Computed values

Cl/Ge(100)-(2×1) (two Cl per dimer, one on each atom), recoil ejection of Cl from the surface, outermost Cl coordinated to 1 Ge of the surface, one run after a 4.043 eV kick straight out along the normal, lateral cell area 1.28 nm², 0 K by r2SCAN molecular dynamics => kinetic energy of the Cl along the normal (at 13.19 fs) 2.99 eV, kinetic energy of the Cl along the normal (at 25.24 fs) 1.99 eV, kinetic energy of the Cl along the normal (at 43.66 fs) 1.07 eV, kinetic energy of the Cl along the normal (at 68.14 fs) 0.60 eV, kinetic energy of the Cl along the normal (at 99.4 fs) 0.38 eV
transition state of the gas-phase reaction MoH2Cp2 + Si(OH)4 → MoH2(OSi(OH)3)Cp + CpH, singlet path; second reactant: a molecular model of a silanol, in a model with no Si-H; surface modeled: silica by ωB97X-D3(BJ) => Mo-C distance (breaking bond) 2.17 Å, Mo-C Mayer bond order (breaking bond) 1.98, H-O distance (breaking bond) 1.24 Å, H-O Mayer bond order (breaking bond) 0.36, Mo-O distance (forming bond) 2.13 Å, Mo-O Mayer bond order (forming bond) 0.41
gaseous VOCl⁺, cation of: chlorooxovanadium by ωB97M-V//ωB97X-D3(BJ) => ground-state spin multiplicity 2
V_O defect in the interface region of a-HfO₂ on a-InGa₃Zn₂O₈, 1.0 Å into the amorphous HfO2 from interface 1, total charge 0, reaction: the O vacancy + H2 → 2 H on its cations by RPBE (remark: one path at one site in one model; the H2 is bound to the site; the reactants have a lower arrangement; not checked against measurements) => forward barrier 0.05 eV, reaction energy (final less initial state) -1.27 eV
HF on hydroxylated anatase TiO₂(001) with 4.7 terminal OH per nm², coverage 0.78 per nm², reacted: split into F (on Ti) and H (on O), 1 F-H bond opened by r2SCAN+rVV10 (remark: not checked against measurements; the real surface's reconstruction is left out; other products may be lower) => reactive adsorption energy from the gas (negative if exothermic) -1.16 eV
amorphous In-Ga-Zn oxide (In:Ga:Zn = 3:1:1), O atom (bonded to 2 In and 2 Ga; 3.02 Å from the defect) at an O vacancy holding one H (charge -1; as H on metal; the missing O was bonded to 2 In and 2 Zn; nearest metals Ga at 1.6 Å, In at 1.6 Å, Zn at 2.1 Å, Ga at 3.2 Å and Zn at 3.4 Å) by DFT-r2SCAN (remark: not checked against measurements; a learned potential made the glass; it may ionize in a larger cell; metals trap two of the electrons, and in HSE06 such forms are almost never as stable as charge +1; without the cell's charged background, about 0.2 eV higher per unit of positive charge; with the core hole its sign may differ) => initial-state O 1s binding-energy shift (relative to its element's mean in the defect-free film) 0.40 eV, initial-state O 1s binding-energy shift (relative to the same atom without the defect) 0.04 eV
amorphous InGaZnO4 of low density (4.75 g/cm³), O atom (bonded to 1 In and 2 Ga; 3.71 Å from the defect) at an O vacancy holding one H (charge -1; as H on metal; the missing O was bonded to 1 In, 1 Ga and 1 Zn; nearest metals In at 1.7 Å, Zn at 1.8 Å, Ga at 2.3 Å, In at 3.7 Å and In at 4.2 Å) by LAK on r2SCAN geometries (remark: such values missed their lab check; a learned potential made the glass; metals trap two of the electrons, and in HSE06 such forms are almost never as stable as charge +1) => quadrupole coupling C_Q of ¹⁷O 3.53 MHz
m-HfO₂, aluminum–vacancy complex (AlHf–VO), charge -1, on the O site with 4 Hf at 2.14 to 2.25 Å, atom: O with 1 Al at 1.85 Å and 2 Hf at 2.03 to 2.13 Å, 1.9 Å from the defect by DFT-r2SCAN (remark: the vacancy's electrons may be shared out unevenly) => Bader charge of O (ground state) -1.41 e, change in the Bader charge of O (from the perfect crystal) -0.12 e
the aqueous oxidation of the Si-Ge bond of Si(GeH3)2F-GeH3 (a cluster model of SiGe) by HO2⁻, 3 further explicit waters, etchant at 1 mol/L, multistep oxidation by ωB97M-V/SMD//B3LYP-D4 (remark: this method missed its lab check; rough, as its top isn't a saddle; ωB97M-V's barriers for Ge and SiGe are far above those from measured etch rates) => gas-phase electronic part of the Gibbs energy barrier at 25 °C 110.6 kJ/mol, continuum solvation part of the Gibbs energy barrier at 25 °C -57.3 kJ/mol, zero-point part of the Gibbs energy barrier at 25 °C -8.7 kJ/mol, thermal enthalpy part of the Gibbs energy barrier at 25 °C 1.1 kJ/mol, entropic (-TΔS) part of the Gibbs energy barrier at 25 °C -2.3 kJ/mol
F_Rh in Rh(100) (site depth 3.7 Å) by RPBE on rescaled rev-vdW-DF2 geometries (remark: the same calculation in rev-vdW-DF2 missed its lab check on pure metals) => substitution energy (F taken from gaseous HF minus ½ H2, Rh returned to solid Rh) 3.84 eV
gas-phase dissociative electron capture by Sn(allyl) producing allyl⁻ and a free Sn atom by PBE0-D3(BJ)//ωB97X-D3(BJ) (remark: not checked against measurements; an atom's spin-orbit lowering may be too small) => thermochemical threshold energy at 0 K 1.65 eV
hydroxylated (1̄11) surface of monoclinic ZrO₂ with 4.5 bridging OH groups per nm², C atom (in C9H17N2O3Zr; bonded to 3 H and N; one of 4 alike) of the adsorbed product of the step O-Zr(C5H5)(NMe2)2* + O3 → O-Zr(NMe2)2(C5H5O3)* (earlier: ZrCp(NMe2)3 binds at O-H and loses NMe2 as HNMe2), surface concentration Γ = 0.75 nm⁻² by PBEsol ΔSCF on r2SCAN+rVV10 geometries (remark: not checked against measurements; the product may have lower forms) => core-level C 1s binding-energy shift (relative to C bonded to 3 H and N in gaseous ZrCp(NMe2)3) -0.96 eV
methylated amorphous SiO2 (a model of SiOCH), with 2.8 Si-CH3 and 1.4 OH per nm², reaction triazole → C2H2N3* + H* (by N-H scission, opening one of the surface's Si-O bonds; triazole = 1,2,4-triazole), 1.45 nm² cell by rev-vdW-DF2//r2SCAN+rVV10 (remark: r2SCAN+rVV10 missed its lab check on barriers; one patch of a glass that a learned potential made; the slab may have a lower form) => activation barrier (from the adsorbed state) 2.11 eV, transition-state energy (relative to the separated reactants) 1.16 eV
Si₀.₅Ge₀.₅ (100) (2x1, H termination, 1 H/dimer atom), reaction Si-H* + SiH2Cl2 → Si-SiH2Cl* + HCl (ligand exchange on a hydrogen-ended surface), 1.22 nm² simulation cell by HSE06-D3(BJ)//r2SCAN+rVV10 (remark: not checked against measurements; one random arrangement of the alloy) => activation barrier (from the adsorbed state) 1.84 eV, transition-state energy (relative to the separated reactants) 1.41 eV, reverse barrier (from the adsorbed products) 1.21 eV, overall barrier (largest rise from any state to a later one, desorption included) 1.84 eV
an adatom of Bi on free-standing monolayer phosphorene by rev-vdW-DF2 (remark: such values missed their lab check) => transition level above valence band (+1/0) 0.27 eV, transition level below conduction band (+1/0) 0.51 eV, transition level relative to the vacuum level (+1/0) -4.89 eV, transition level above valence band (0/-1) 1.01 eV, transition level below conduction band (0/-1) -0.23 eV, transition level relative to the vacuum level (0/-1) -4.15 eV
the reaction SiCl3I* → SiCl3* + I* on Si-terminated IrSi(011) (axes b < a < c) by rev-vdW-DF2 (remark: not checked against measurements) => reaction energy (each species adsorbed separately) -1.73 eV
surface reaction TiI₄(ads) + SiCl₃(ads) → TiI₃(ads) + SiCl₃I(ads) on Si-terminated C54 TiSi₂(111) by harmonic transition-state theory on rev-vdW-DF2 (remark: this method missed its lab check on barriers; close to its periodic image, so may depend on the cell's size; only an estimate, as no saddle converged; further bonds break past the saddle) => log10 of the forward rate constant in s⁻¹ (200 °C, per site at unit coverages) 6.0, log10 of the forward rate constant in s⁻¹ (300 °C, per site at unit coverages) 7.1, log10 of the forward rate constant in s⁻¹ (400 °C, per site at unit coverages) 7.8, log10 of the backward rate constant in s⁻¹ (300 °C, per site at unit coverages) 10.8
gaseous Zr(OMe)2, name: dimethoxozirconium by CCSD(T)//ωB97X-D3(BJ) (remark: not checked against measurements; a ground state's spin is unsure) => vertical ionization energy 6.04 eV, adiabatic ionization energy 5.81 eV, vertical electron affinity 0.41 eV, adiabatic electron affinity 0.69 eV
Si (space group No. 227), Te_Si at the ESF on the (111) plane, charge state 0 by PBEsol on rescaled r2SCAN geometries (VASP) (remark: not checked against measurements) => segregation energy (on the site nearest the fault plane, negative if bound) -0.026 eV, segregation energy (on the lowest site near the fault, negative if bound) -0.070 eV
gaseous Mn2(CO)10, name: dimanganese decacarbonyl by ωB97M-V//ωB97X-D3(BJ) => Mn 3d share of the orbital emptied by vertical ionization 39 %, C 2p share of the orbital emptied by vertical ionization 29 %, O 2p share of the orbital emptied by vertical ionization 20 %, share of the orbital emptied by vertical ionization that lies outside the free atoms' occupied shells 6 %, root-mean-square radius of the orbital emptied by vertical ionization 2.1 Å
bulk solid phase of In₂O₃ (space group Ia-3), etch reaction 1/2 In2O3(s) + 3 HCl(g) + 2 CH3CN(g) → InCl3(CH3CN)2(g) + 1.5 H2O(g) by rev-vdW-DF2//r2SCAN+rVV10 (remark: only r2SCAN+rVV10 has a lab check's verdict) => overall reaction energy per atom removed -1.57 eV
Sc-doped layered hexagonal GaN (33.3% of cation sites, layers held flat), film constrained in plane to the (0001) net of the wurtzite phase, equibiaxial strain -1%, alloy modeled by one Ga₃₂Sc₁₆N₄₈ SQS by r2SCAN+rVV10 => volume per cation site 22.73 Å³, c/a ratio 1.507, mean in-plane stress (positive if tensile) -25.7 GPa
B adatom on Ir(211) precovered with 14.6 F atoms per nm², periodic surface cell of 1.09 square nanometres by rev-vdW-DF2 (remark: this method missed its lab check on clean surfaces; the layer rearranges into a higher form than its reference, and a lower one may exist; an adsorbed state may be short-lived; the layer has a lower arrangement that the search missed) => formation energy (against BH3(g) and H2(g)) -0.11 eV, change in adsorption energy from the clean surface (positive if weaker) 2.11 eV
wurtzite Al₀.₆₇Sc₀.₃₃N with Ca on 6.25% of the cation sites and compensating vacancies on 2.08% of the N sites, unstressed, disorder represented by a single Al₂₉Sc₁₆Ca₃N₄₇ quasirandom cell by DFT-PBEsol (remark: the same calculation in HSE06 missed its lab check) => calculated band gap (counting any defect levels) 2.31 eV
reactant complex of the gas-phase protolysis Ir(acac)(CO)2 + CH3OH → Ir(CH3O)(CO)2 + Hacac, singlet; Hacac: acetylacetone (enol), acac: acetylacetonate by PW6B95-D3(BJ)//ωB97X-D3(BJ) (remark: not checked against measurements) => enthalpy at 298 K relative to the separated reactants 26.6 kJ/mol
PF₂⁺ + Br + 2e⁻ channel in electron ionization of gaseous PF₂Br by CCSD(T)//ωB97X-D3(BJ) (remark: not checked against measurements) => thermochemical threshold energy at 0 K 11.75 eV
gas-phase reaction ZrCl3(NHtBu) → ZrCl3(NH2) + Me2C=CH2 by ωB97M-V//PBE0-D3(BJ) (remark: not checked against measurements) => reaction enthalpy at 298 K 76.9 kJ/mol, Gibbs energy of reaction at 298 K and 1 bar 17 kJ/mol, Gibbs energy of reaction at 500 K and 1 bar -26 kJ/mol, Gibbs energy of reaction at 700 K and 1 bar -69 kJ/mol
tetragonal (P42/nmc) ZrO₂:Al with Al at a cation-site fraction of 6.25% and compensating V_O at an O-site fraction of 1.56%, epitaxially strained to the (001) plane of the polar phase at 0% biaxial strain, in its own lowest-energy orientation, single Zr₃₀Al₂O₆₃ SQS by DFT-r2SCAN (remark: not checked against measurements) => calculated band gap (counting any defect levels) 4.24 eV
H + Ta(CH₃)₃Cl₂ → HCl + Ta(CH₃)₃Cl (abstraction, gas phase) by ωB97X-D3(BJ) => reaction entropy at 298 K and 1 bar 69.4 J/(mol K), zero-point contribution to the reaction enthalpy 6.6 kJ/mol
a-Si₃N₄ with an areal density of 4.3 per nm² for NH₂ and 4.3 per nm² for NH, reaction N-H* + RuCpEt(CO)2 → N-Ru(C5H5)(CO)2* + C2H6 (RuCpEt(CO)2 = dicarbonyl(cyclopentadienyl)(ethyl)ruthenium), 1.16 nm² supercell, gas pressure 10 Pa by transition-state theory on r2SCAN+rVV10 (remark: this method missed its lab check on sticking probabilities; its edge-sharing tetrahedra may be unusually reactive; one patch of a glass that a learned potential made; the slab has a lower form; with estimated vibrations) => log10 of the net rate per site in s⁻¹, ignoring competing reactions (150 °C) -19.8, log10 of the net rate per site in s⁻¹, ignoring competing reactions (250 °C) -16.5, log10 of the net rate per site in s⁻¹, ignoring competing reactions (350 °C) -14.3, log10 of the net rate per site in s⁻¹, ignoring competing reactions (450 °C) -12.6
Ta (space group No. 229), freestanding 0.48-nm-thick (111)-oriented thin film, 5-monolayer film, J ∥ [101̄], 300 K by PBEsol on rescaled r2SCAN geometries (remark: not checked against measurements; functionals differ widely on its moments) => ballistic conductance per width (Fermi level shifted by -0.2 eV) 4.47 G₀/nm, ballistic conductance per width (Fermi level shifted by -0.1 eV) 4.18 G₀/nm, ballistic conductance per width (Fermi level shifted by +0.1 eV) 5.15 G₀/nm, ballistic conductance per width (Fermi level shifted by +0.2 eV) 4.94 G₀/nm
W (space group No. 229), bromine substitutional by RPBE + defect scattering theory (remark: spin-orbit coupling would change it) => residual resistivity in the dilute limit 9.69 μΩ cm per at.%